DFT results

Q: What does PBE0-D3(BJ)/SMD//B3LYP-D4 with no outer waters give for the aqueous-phase ligand exchange [La(C$_2$O$_4$)(H$_2$O)$_7$]⁺ + C$_2$O$_4$²⁻ → [La(C$_2$O$_4$)$_2$(H$_2$O)$_4$]⁻ + 3 H$_2$O (ligand, in any protonation state: oxalate) (remark: the same calculation in ωB97M-V/SMD missed its lab check; the method's mean absolute error on like measurements is 10.0 log units)?
A: The log10 K$_{assoc}$ at T = 25 °C is 9.3.

Task: estimate the RPBE on rescaled rev-vdW-DF2 geometries result for inward diffusion of O at the Ni/Si-terminated NiSi(010) surface (axes b < a < c, the most weakly bound atom of an adsorbed layer of 5.2 O atoms/nm² (3 per cell), with the others left on the surface, from its most stable site on the surface to that up to 2.15 Å deep) (remark: not checked against measurements; a lower route may have been missed).
Answer: ZPE-uncorrected overall barrier 2.35 eV